At the PBEsol level, randomly placed Sn atoms on Rh sites in Rh in Fm-3m (12.0 per 100 lattice sites) shows a root-mean-square displacement of the atoms from their lattice sites of 0.09 Å and a largest principal strain against the perfect crystal at equal volume (in any cell, uncertain by up to 2 points) of 0.3 %.

According to r²SCAN+rVV10, the reaction NH3(g) → N(surface) + 3/2 H2(g) on clean Al(100) surface after uptake of 9.4 N atoms/nm² (1.27 nm² slab cell) (remark: this method missed its lab check; a rebuilt layer, which a real surface needn't reach) has a mean reaction energy (from zero up to this coverage) of -1.10 eV.

According to binary-encounter-Bethe (BEB) theory on G0W0 levels//ωB97X-D3(BJ), gaseous SiMeF (name: fluoro(methyl)silicon) (remark: not checked against measurements) has a total electron-impact ionization cross section at 10 eV of 0.151 Å², a total electron-impact ionization cross section at 12 eV of 0.534 Å², a total electron-impact ionization cross section at 15 eV of 1.14 Å², a total electron-impact ionization cross section at 20 eV of 2.76 Å², a total electron-impact ionization cross section at 30 eV of 5.12 Å² and a total electron-impact ionization cross section at 50 eV of 7.03 Å².

At the HISS level, substitutional Fe on an Ga site near the amorphous Al2O3/amorphous InGa3Zn2O8 interface (0.4 Å into the amorphous InGa3Zn2O8 from interface 1, at a site bonded to 4 O, Fermi level at the VBM of amorphous InGa3Zn2O8, against bcc Fe and α-Ga) (remark: one site in one model; a hybrid's energy for a metal is a doubtful reference; not checked against measurements) shows a formation energy (charge 0) of 0.47 eV and a formation energy (charge -1) of 3.97 eV.

According to rev-vdW-DF2, the band of the bend of CH bonded to two C and Ru (mixed with the C-C stretch of CH bonded to two C and Ru; the 2nd highest in wavenumber of 7 such; 2 modes per cell) at the reacting site after the step C5H5* → C5H4* + H* (earlier: Cp is adsorbed alone) on bare Ru(0001) (1.0 nm² cell) (remark: such values missed their lab check in r2SCAN+rVV10; the product may have lower forms) has a harmonic wavenumber (intensity-weighted mean) of 1209 cm-1.

At the LAK with a full core hole on r²SCAN geometries level, a random O atom in glassy Ga2O3 (defects: none) (remark: such values missed their lab check; a learned potential made the glass) shows an onset of the O K-edge absorption (where the cross-section reaches 0.25 Mb, with 1 eV broadening, calibrated to ZnO's measured peak, mean over the 5 sites where it's bonded to 4 Ga) of 532.80 eV, a centroid of the O K-edge absorption (over 528 to 548 eV, with 1 eV broadening, calibrated to ZnO's measured peak, mean over 64 sites) of 538.91 eV, a centroid of the O K-edge absorption (over 528 to 548 eV, with 1 eV broadening, calibrated to ZnO's measured peak, lowest of 64 sites) of 538.20 eV, a centroid of the O K-edge absorption (over 528 to 548 eV, with 1 eV broadening, calibrated to ZnO's measured peak, highest of 64 sites) of 539.35 eV, a scatter (1σ) of the centroid of the O K-edge absorption (over 64 sites) of 0.24 eV and a centroid of the O K-edge absorption (over 528 to 548 eV, with 1 eV broadening, calibrated to ZnO's measured peak, mean over the 3 sites where it's bonded to 2 Ga) of 538.34 eV.

At the HSE06 level, C interstitial near the nitrided SiO2/4H-SiC interface on the polar (0001) and (000-1) faces (1.2 Å into the amorphous SiO2 from interface 1, the Si face, (0001), of 4H-SiC against nitrided SiO2, bonded to 1 C + 1 H at charge +2, bonded to 1 C + 1 H + 2 Si at charge -2) (remark: one site in one model; the defect moves or rebonds away from this site) shows a net spin moment (charge state -1) of 1 μB, a length of the C atom's shortest bond, to H (charge state -1) of 1.083 Å, an intrinsic atomic orbital (IAO) charge of the C atom (charge state -1) of -0.55 e and a largest Hirshfeld spin of one atom, on C (charge state -1) of 0.44 μB.

According to RPBE on r²SCAN geometries, dissolved Rh in PtAl2 in Fm-3m (rich limits set by the pure elements or spontaneous vacancies, ignoring other compounds) (remark: the same calculation in r2SCAN missed its lab check) has an equilibrium activation energy of diffusion by Al vacancies, from its most stable site (Pt-rich) of 1.83 eV and an equilibrium activation energy of diffusion by Al vacancies, from its most stable site (Al-rich) of 6.28 eV.

At the HSE06 level, amorphous InGaZnO4 with one O atom replaced by N (site of an O atom bonded in the pristine cell to Ga at 1.92 Å, Zn at 2.00 Å, Ga at 2.11 Å, In at 2.25 Å) (remark: a learned potential made the glass; not checked against measurements, and a related check on crystals missed; one site in one model; includes a lasting rearrangement of the glass) shows a reaction energy of filling the O vacancy (negative if favourable) (from ½N2, charge 0 when empty and -1 when filled, Fermi level at the conduction band minimum) of -0.62 eV and a reaction energy of filling the O vacancy (negative if favourable) (from ½N2, charge +2 when empty and -1 when filled, Fermi level at the conduction band minimum) of -0.26 eV.

At the RPBE level, Cr segregant at the N-terminated Cu(111)/WC-type TaN(0001) coincidence interface (A = 0.66 nm² per solute, coincidence lattice of 4:3 surface meshes, azimuthal rotation 30°, TaN strained by -0.6% and -0.6%) (remark: the same calculation in r2SCAN missed its lab check; an idealized interface, with no sites tried inside the TaN; the two sides sheared, so it depends on the coverage; the fracture surfaces are metastable) shows a Rice-Wang change in the work of separation per solute atom (negative if embrittling) (solute on the Cu fracture surface) of 1.43 eV.

According to PBE0-D3(BJ)/SMD//B3LYP-D4, the aqueous cleavage of the Ge-Si bond of Ge(SiH3)3-SiH3 (a cluster model of SiGe) by acid hydrolysis with H3O⁺ (3 further explicit waters, etchant at 1 mol/L, dissociative path) (remark: this method missed its lab check; the change with temperature is unreliable; ωB97M-V's barriers for Ge and SiGe are far above those from measured etch rates) has a log10 of the Eyring rate per bond in s⁻¹ (80 °C, 1 mol/L of etchant) of -19.1 and a log10 of the Eyring rate per bond in s⁻¹ (160 °C, 1 mol/L of etchant) of -14.7.

According to r2SCAN, iron at the coincidence-lattice interface of ruthenium (0001) with the titanium-terminated (111) face of TiN (A = 1.01 nm² per solute, coincidence lattice of 16:13 surface meshes, azimuthal rotation 13.9°, TiN strained by 0.3% and 0.3%) (remark: not checked against measurements; an idealized interface, with no sites tried inside the TiN; the conductor would break within itself first) has a free-surface segregation energy from a substitutional site in bulk Ru (negative if bound) (solute on the TiN fracture surface) of 0.45 eV.

At the DD-RSH-CAM level, a B_Al center in Al1 As8 Ga7 in F-43m, #216 (alloy with an ordered atomic arrangement) shows an only stable charge of 0.00 e.

At the HSE06 level, the Ca_Hf-N_O associate in monoclinic HfO2 in P21/c, #14 (charge 0, spin 1/2, on the O site with 3 Hf at a mean 2.08 Å, about C1 symmetry, nucleus: Hf with 6 O at 2.05 to 2.25 Å and 1 N at 2.40 Å, 2.4 Å from the atom with the most spin) (remark: the isotropic part lacks core polarization) shows a principal ¹⁷⁷Hf hyperfine value (smallest in size) of -6.94 MHz, a principal ¹⁷⁷Hf hyperfine value (middle in size) of -10.4 MHz and a principal ¹⁷⁷Hf hyperfine value (largest in size) of -12.2 MHz.

At the optB88-vdW//rev-vdW-DF2 level, SiHF2* dissociation to SiHF* + F* over Si-terminated HfSi(210) (lattice constants b < c < a) (remark: the same calculation in rev-vdW-DF2 missed its lab check) shows an activation barrier from the adsorbed reactant of 0.24 eV.

According to DD-r²SCAN, the As_C-Be_C associate in diamond (C) (minimum-energy configuration at every charge state) has a relaxation volume (charge -1, Fermi level at the valence band top) of 13.9 Å³, a relaxation volume (charge -1, Fermi level at the conduction band bottom) of 13.0 Å³, a slope of the formation energy with tensile biaxial strain in the (001) plane (charge -1, Fermi level at the valence band top) of -726 meV/%, a slope of the formation energy with tensile strain under uniaxial stress along [110] (charge -1, Fermi level at the valence band top, minimum over orientations) of -379 meV/% and a slope of the formation energy with tensile strain under uniaxial stress along [110] (charge -1, Fermi level at the valence band top, maximum over orientations) of -339 meV/%.

According to r2SCAN, Al substituting for Si at the coincidence interface of tetragonal WSi2(110) with N-terminated TiN(111) (substituting on the most compressed Si site, one solute atom per 0.71 nm², matched at 4:9 surface cells, rotated by 0.2°, TiN strained by 1.2% and 0.4%) (remark: not checked against measurements; an idealized interface, with no sites tried inside the TiN) has a segregation energy from a substitutional site in bulk WSi2 (negative if bound) of -0.66 eV.

At the LAK on r²SCAN geometries level, a Ga atom (bonded to 4 O at 1.82 to 1.86 Å) (the 2nd highest in coupling of 3 such) in a-InGaZnO (In:Ga:Zn = 1:1:2) (sample 7, generated by quenching, no defect introduced) (remark: such values missed their lab check; a learned potential made the glass) shows a quadrupole coupling C_Q of ⁷¹Ga of -9.8 MHz.

At the PBEsol on rescaled r²SCAN geometries level, O migration by the interstitial mechanism in Ti2AlN in P63/mmc (remark: not checked against measurements) shows a migration barrier for diffusion within the (001) plane (without zero-point energy) of 1.61 eV and a migration barrier for diffusion within the (001) plane (with zero-point energy from r2SCAN) of 1.60 eV.

At the r2SCAN level, Ar diffusing interstitially in Al3 Ti1 in I4/mmm, #139 (ground state Ar on an Al site with that Al atom ejected, highest saddle for diffusion in the (001) plane, Ar coordinated by 4 Al and 2 Ti, host Al relaxed off lattice sites) shows a shortest Ar-Al distance of 2.27 Å, a shortest Ar-Ti distance of 2.53 Å, a distance of Ar from the nearest ideal Al site (a vacated one) of 1.35 Å and a length of Ar's hop of 2.26 Å.

At the r²SCAN+rVV10 level, the band of the antisymmetric C-H stretch of CH3 bonded to Al (4 modes per cell) at the reacting site after the step O-SiMe3* + AlMe3 → O-AlMe2* + SiMe4 (earlier: SiMe3(NMe2) binds at O-H and loses NMe2 as HNMe2) on hydroxylated α-Al2O3(0001) (15.3 bridging OH/nm²) (1.4 nm² per periodic cell) (remark: such values missed their lab check in r2SCAN+rVV10; the product may have lower forms) shows a harmonic wavenumber of the band's lowest mode of 3036 cm-1, a harmonic wavenumber of the band's highest mode of 3066 cm-1, a harmonic wavenumber (as seen by a field normal to the surface) of 3065 cm-1 and a harmonic wavenumber (as seen by a field parallel to the surface) of 3048 cm-1.

According to PW6B95-D3(BJ)//ωB97X-D3(BJ), an intermediate of the gas-phase ligand exchange Rh(C2H4)2(acac) + AlCl3 → Rh(C2H4)2Cl + Al(acac)Cl2 (singlet, with both the old and the new bonds; acac: acetylacetonate) (remark: not checked against measurements) has an enthalpy at 298 K relative to the separated reactants of -152.1 kJ/mol.

According to rev-vdW-DF2 with HSE06 band edges, a Na_i center in Bi3 Sb1 Te6 in R-3m, #166 (chemically ordered alloy, elemental reservoirs (Δμi = 0 for all species)) (remark: a lower state may be missing; not checked against measurements) has a formation energy with Fermi level in mid gap of -0.87 eV and a most stable charge with Fermi level in mid gap of 1 e.

According to rev-vdW-DF2, the band of the bend of OH bonded to Hf and Si (one mode per cell) at the reacting site before the step O-HfBr3* + H2O → O-HfBr2(OH)* + HBr (earlier: HfBr4 binds at O-H and loses Br as HBr) on Q³ α-cristobalite SiO2(101) surface (4.9 SiOH nm⁻²) (1.6 nm² per periodic cell) (remark: not checked against measurements) has an infrared intensity (per cell, field normal to the surface) of 110 km/mol.

At the HSE06 level, the B_N-V_N associate in hexagonal BN (at the measured lattice, charge 0, spin 1/2, about Cs symmetry, nucleus: N with 3 B at 1.39 to 1.44 Å, 2.51 Å from the atom with the most spin) shows a net p spin on the atom (in its PAW sphere) of 0.025 electrons.

At the r²SCAN+rVV10 level, the etch step *Ga + *OH + HF(g) + NH3(g) → *Ga-F + H2O(g) + NH3(g) (HF turning OH into H2O, with NH3 as the proton's relay) on (110) surface of GaAs capped with one OH on each top-layer Ga and one H on each top-layer As (1.35 nm² slab cell) (remark: the surface is metastable, as it has a lower form) shows a zero-point correction to the activation barrier (from the adsorbed state) of 0.01 eV, a zero-point correction to the transition-state energy (relative to the separated reactants) of 0.18 eV, a zero-point correction to the co-adsorption energy of both molecules before reaction of 0.18 eV and a zero-point correction to the reaction energy (from the separated reactants to the separated products) of 0.02 eV.

At the r²SCAN+rVV10 level, wurtzite ZnO with Y on 12.5% of the cation sites and compensating vacancies on 6.25% of the cation sites (stress-free, one quasi-random Zn39Y6O48 cell, uniform polarization reversal through the layered hexagonal structure) (remark: this method missed its lab check; includes an atom's hop to another site; real films switch at far lower fields) shows an intrinsic coercive field from the path's steepest slope (forward) of 15.7 MV/cm and an intrinsic coercive field from the path's steepest slope (backward) of 11.8 MV/cm.

According to DD-PBE0, interstitial F in amorphous In-Ga-Zn-O with an In:Ga:Zn atomic ratio of 4:1:1 (remark: a learned potential made the glass; not checked against measurements; a lower hop is often missed; one hop doesn't show how mobile it is) has a standard deviation over sites of the lowest single-hop barrier (charge -1, F moves to another place) of 0.45 eV.

According to r2SCAN, wurtzite GaN with Ca on 25% of the cation sites and Ge on 25% of the cation sites (stress-free, one quasi-random Ga24Ca12Ge12N48 cell, uniform polarization reversal through the layered hexagonal structure) (remark: the same calculation in r2SCAN+rVV10 missed its lab check; real films switch at far lower fields) has an intrinsic coercive field from the path's steepest slope (forward) of 36.2 MV/cm and an intrinsic coercive field from the path's steepest slope (backward) of 37.7 MV/cm.

According to RPBE//r²SCAN+rVV10, the removal of one surface atom as Ir(g) on initially bare Ir(100), after adsorbing 6.8 S per nm² (1.18 nm² cell) (remark: not checked against measurements; an upper bound) has a removal energy (at the easiest site found, with any ligands taken from the surface) of 7.01 eV.

According to optB86b-vdW, the 2D heterojunction of monolayer PtS2 and polar α-In2Se3-structured monolayer Ga2Te3 (cells: 2×2 on √3×√3, twist: 30°, polar layer: strained to match, dipole toward PtS2, fourfold side at the interface) (remark: not checked against measurements; rough, as the gap is nearly or fully closed) has an electrostatic potential step (vacuum above minus below) of 0.394 V.

At the r²SCAN+rVV10 level, the reaction P=O + HCl → P(Cl)-OH of one molecule with one P=O bond in BPSG with an atomic ratio B:P:Si = 3:2:14 (modeled as Si28B6P4O75) (attack on P with 4 O ligands, at one double bond of length 1.45 Å selected for a low TS, its O attached to 1 P) (remark: the glass is a bond-switching model; the highest of 2 saddles) shows a zero-point correction to the transition-state energy (relative to the free gas and the empty glass) of 0.14 eV.